Simulation summary

1. gaseous Mo(SiH3)F5, name: pentafluoro(silyl)molybdenum: ωB97X-D3(BJ) Hirshfeld charge on the Mo atom 0.95 e, Hirshfeld charge on the silyl ligand 0.12 e, least positive Hirshfeld charge on one F atom -0.22 e, most positive Hirshfeld charge on one F atom -0.19 e
2. amorphous InGaZnO4 of low density (4.75 g/cm³), O atom (bonded to 4 In; 2.57 Å from the defect) at an O vacancy holding two H (charge +2; as one H on metal and a hydroxyl; the missing O was bonded to 2 In and 1 Ga; nearest metals Ga at 1.7 Å, In at 2.0 Å, In at 2.3 Å, In at 3.6 Å and Zn at 4.6 Å): LAK on r2SCAN geometries (remark: such values missed their lab check; a learned potential made the glass) quadrupole coupling C_Q of ¹⁷O 2.20 MHz
3. an N vacancy with added S near the interface of SiO2 on Si3N4, 1.1 Å into the amorphous SiO2 from interface 1: HSE06 (remark: one site in one model) net spin moment (charge state -1) 0.00 μB, length of the S atom's shortest bond, to Si (charge state -1) 2.067 Å, intrinsic atomic orbital (IAO) charge of the S atom (charge state -1) -0.43 e
4. gaseous ZrMe(OMe), name: methoxo(methyl)zirconium: CCSD(T)//ωB97X-D3(BJ) (remark: not checked against measurements) anion vertical detachment energy 0.84 eV
5. elementary step C₂H₄* → 2CH₂* on the Ru(10-15) surface: RPBE//rev-vdW-DF2 activation barrier from the adsorbed reactant 1.09 eV, energy of the transition state relative to the gas-phase reactant -0.01 eV
6. Si, complex formed by C on a lattice site and Co at an interstitial site, charge 0, spin 1/2, about C2v symmetry, nucleus: Co with 9 Si at 2.34 to 2.66 Å, part of the defect and with the most spin: r2SCAN on HSE06 geometries (remark: not checked against measurements) quadrupole coupling eQVzz/h of ⁵⁹Co -96.7 MHz
7. surface step AlH₂(N(CH₃)₃)* → AlH₂* + N(CH₃)₃* on the Al/Ni-terminated NiAl(110) surface: harmonic transition-state theory on RPBE//rev-vdW-DF2 log10 of the forward rate constant in s⁻¹ (200 °C) 8.1, log10 of the forward rate constant in s⁻¹ (300 °C) 9.1, log10 of the forward rate constant in s⁻¹ (400 °C) 9.8, log10 of the backward rate constant in s⁻¹ (300 °C, per site at unit coverages) 11.1
8. the aqueous cleavage of the Si-O bond of SiF-O at a corner of the cage Si4O6, whose other corners bear H (a cluster model of SiO2) by HF2⁻, 3 further explicit waters, etchant at 1 mol/L, associative path: ωB97M-V/SMD//B3LYP-D4 (remark: this method missed its lab check) Gibbs energy of the reactant complex relative to the separated reactants (25 °C) 30.5 kJ/mol, Gibbs energy of the first transition state relative to the separated reactants (Si-F forms, 25 °C) 33.2 kJ/mol, Gibbs energy of the first intermediate relative to the separated reactants (adduct, 25 °C) -9.6 kJ/mol, Gibbs energy of the second transition state relative to the separated reactants (Si-F forms and H transfer, 25 °C) -2.5 kJ/mol, Gibbs energy of the second intermediate relative to the separated reactants (adduct, 25 °C) -34.0 kJ/mol, Gibbs energy of the product complex relative to the separated reactants (25 °C) -88.3 kJ/mol